Calculated properties

Compound; Space group; System; Method; Remark; Result
Lu2ScBiO6; R3, no. 146; -; HSE; -; "calculated direct gap Eg,dir 4.160 eV; harmonic average of the effective mass of holes over crystal directions 9.160 m0"
AlSb; P63/mmc, no. 194; -1% biaxial strain in the (0001) plane; rMS-RPBEl; doubtful; ΔE vs. the undeformed cell 1.265 meV/atom
Al3NP2; Imm2, no. 44; -; GGA-PBEsol; -; "polycrystalline shear wave velocity 4.653 km s⁻¹; θD from elastic constants 606.8 K"
TiIrGe; F-43m; -; rSCAN; -; density of states within about 0.4 eV of the Fermi energy 1.073 states/eV per atom
NaCd2AlS4; I-42m; -; DD-RSH-CAM; -; calculated band gap Eg 3.79 eV
Na3BaCa2P2Sb; Amm2; -; AM05; -; cell volume per atom 26.1 A^3/atom
SnSi3; P-3m1, no. 164; +3% uniaxial strain along [0001]; MS0; -; "ΔE vs. the undeformed cell 11.13 meV/atom; applied uniaxial stress (σ > 0 for tension) 5.091 GPa"
MgZnSSe; R3m, no. 160; at 0.5 GPa; HSE; -; calculated band gap Eg 2.77 eV